Calculated properties

r²SCAN+D3(BJ) run on SnS2 (tin disulfide), two-dimensional (2D) nanosheet, bilayer, parallel stacking, S over S finished: IP = 7.0 eV
optB88-vdW run on ZrS2, sheet, two layers, turned 180°, S over a deeper S finished: IP = 6.8 eV
r²SCAN run on InGaS2, sheet (remark: doubtful) finished: IP = 6.8 eV